Calculated properties

Task: estimate the DFT-r2SCAN result for Si4GeC3 (P-43m).
Answer: enthalpy of mixing ΔH_mix from the F-43m end members SiC and SiGe 426.1 meV atom⁻¹